Co(0001), with a full layer of H in fcc hollows versus amorphous SiO2 with 4.1 OH per nm², initial uptake of HfCl4 after the inhibitor (dimethylamino)trimethylsilane (100 Pa; a full layer wherever it stays), precursor supplied at 10 Pa | transition-state theory on optB88-vdW//r2SCAN+rVV10 (no better than guessing on published processes) (remark: r2SCAN+rVV10 missed its lab check on sticking probabilities; first steps on ideal surfaces, not a film's selectivity; one patch of a glass that a learned potential made; the limits are for a further step that takes 1 s or no time; the slab has a lower form; this approach missed its lab check on selectivity; uptake on H-covered Co may be too high; uptake on SiO2 may be too high) | lower limit of log10 of the uptake rate on H-covered Co over that on SiO2 (150 °C) -10.3 | lower limit of log10 of the uptake rate on H-covered Co over that on SiO2 (250 °C) -10.6 | upper limit of log10 of the uptake rate on H-covered Co over that on SiO2 (150 °C) 1.5 | upper limit of log10 of the uptake rate on H-covered Co over that on SiO2 (250 °C) 1.3